## Pt$_4$Cd$_3$Al (#139)
DFT-HSE06 results
elastic constant C$_{33}$: 225.8 GPa
elastic constant C$_{44}$: 67.54 GPa
aggregate shear-wave velocity V$_S$: 2.002 km s⁻¹
Debye temperature from elastic constants: 263.6 K

## Cs$_2$Rb$_2$HgSb$_2$ (#166), under biaxial strain of -1% in the (0001) plane
PBEsol+D3 results
harmonic mean of the directional hole effective masses: 1.155 m_e